Simulation summary

Task: estimate the GGA-PBEsol result for ordered Sn0.25Ge0.75Te (space group R3m, #160).
Answer: volumetric mass density 6.352 g/cm³, mean NN distance 2.868 Å, unit-cell edge length a 8.479 Å, c-axis lattice parameter 10.67 Å, mean Ge–neighbor distance (6 nearest neighbors) 3.034 Å and mean Sn–neighbor distance (6 nearest neighbors) 3.028 Å

Q: What does PBE+D3(BJ) give for ordered HfSe0.25S1.75 (space group P3m1, #156)?
A: The volumetric mass density is 6.388 g/cm³, the mean NN distance is 2.548 Å, the unit-cell edge length a is 7.240 Å, the c-axis lattice parameter is 5.826 Å, the mean S–neighbor distance (3 nearest neighbors) is 2.541 Å and the mean Se–neighbor distance (3 nearest neighbors) is 2.665 Å.

Q: What does GGA-PBE give for SnGe3 (space group P-4m2)?
A: The volumetric mass density is 5.188 g/cm³, the mean NN distance is 2.567 Å, the mean Ge–neighbor distance (4 nearest neighbors) is 2.577 Å and the mean Sn–neighbor distance (4 nearest neighbors) is 2.658 Å.

In experiments on AgPt3 (Pm-3m), a = 3.9 Å (AuCu3 I type (L1_2)).
Q: What does GGA-PBE give for L1₂-ordered AgPt3?
A: The volumetric mass density is 18.03 g/cm³, the mean NN distance is 2.826 Å, the unit-cell edge length a is 3.997 Å, the mean Ag–neighbor distance (12 nearest neighbors) is 2.826 Å and the mean Pt–neighbor distance (12 nearest neighbors) is 2.826 Å.

Q: What does GGA-PBEsol give for ordered K0.25Na0.75H (space group Pm-3m, #221)?
A: The volumetric mass density is 1.440 g/cm³, the mean NN distance is 2.528 Å, the unit-cell edge length a is 5.057 Å, the mean Na–neighbor distance (6 nearest neighbors) is 2.528 Å and the mean K–neighbor distance (6 nearest neighbors) is 2.528 Å.

Q: What does GGA-PBE give for In3Al2BN6 (space group P31m, #157)?
A: The volumetric mass density is 5.548 g/cm³, the mean NN distance is 1.830 Å, the unit-cell edge length a is 5.624 Å, the c-axis lattice parameter is 5.389 Å, the mean Al–neighbor distance (4 nearest neighbors) is 2.004 Å and the mean B–neighbor distance (4 nearest neighbors) is 1.693 Å.

Task: estimate the PBE+D3(BJ) result for CaMg3Cl8 (space group C2/m, #12).
Answer: volumetric mass density 2.331 g/cm³, mean NN distance 2.533 Å, unit-cell edge length a 11.67 Å, unit cell dimension b 7.476 Å, c-axis lattice parameter 8.713 Å and conventional unit cell angle β 132.0 deg

When Cs2SnCl6 (Fm-3m) is measured, a = 10.37 Å (K2PtCl6 type (J1_1)).
Task: estimate the GGA-PBEsol result for vacancy-ordered double perovskite Cs2SnCl6.
Answer: volumetric mass density 3.575 g/cm³, mean NN distance 2.723 Å, unit-cell edge length a 10.35 Å and mean Cs–neighbor distance (12 nearest neighbors) 3.663 Å

Task: estimate the GGA-PBEsol result for Si7C (space group P-43m, #215).
Answer: volumetric mass density 2.512 g/cm³, mean NN distance 2.124 Å, unit-cell edge length a 5.166 Å, mean C–neighbor distance (4 nearest neighbors) 2.004 Å and mean Si–neighbor distance (4 nearest neighbors) 2.279 Å

Task: estimate the GGA-PBEsol result for Pd4SiGe3 (space group Pm).
Answer: volumetric mass density 8.986 g/cm³, mean NN distance 2.470 Å, unit-cell edge length a 5.687 Å, unit cell dimension b 3.528 Å, c-axis lattice parameter 6.186 Å and conventional unit cell angle β 90.03 deg

In experiments on CdSiO3 (orthorhombic), the density is 4.93 g/cm³ (298 K).
Task: estimate the GGA-PBE result for CdSiO3 (space group R32, #155).
Answer: volumetric mass density 5.923 g/cm³, mean NN distance 1.913 Å, unit-cell edge length a 5.297 Å, c-axis lattice parameter 13.05 Å and mean Si–neighbor distance (6 nearest neighbors) 1.855 Å

Task: estimate the GGA-PBE result for ordered Sn0.25Ge0.75C (space group Pm, #6).
Answer: volumetric mass density 5.805 g/cm³, mean NN distance 1.813 Å, unit-cell edge length a 5.791 Å, unit cell dimension b 3.339 Å, c-axis lattice parameter 6.010 Å and conventional unit cell angle β 108.8 deg